First-principles data

crystal  symmetry  method  maximum local magnetic moment [μB]  saturation magnetization [T]
Rh3B7O13Br  F-43c  HSE06  0.63  0.00